Calculated properties

PbSn₃Te₂Se₂ [Cmmm]; HSE (remark: doubtful: it includes the strain energy of another functional's geometry); energy of mixing ΔE_mix (reference states: PbSn₃Te₄ and PbSn₃Se₄, both in space group Cmmm): 38.87 meV per atom